formula & symmetry & case & theory & remark & Cd–C interatomic distance (4 closest C neighbours) [angstrom] & force constant k of the Cd–C stretch (4 nearest C atoms) [eV/Å²] \\
\hline
3C-carborundum & F$\bar{4}$3m & cadmium atom occupying a silicon lattice site, charge +1, 3 unpaired electrons & HSE06 hybrid DFT & from a small supercell, whose images affect the defect strongly & 2.17 & 6.8 \\
C & Fd-3m & Cd on C's site, charge +1, 3 unpaired electrons & HSE06 hybrid DFT & its small supercell probably lowers the symmetry; from a small supercell, whose images affect the defect strongly & 1.91 & 25.1 \\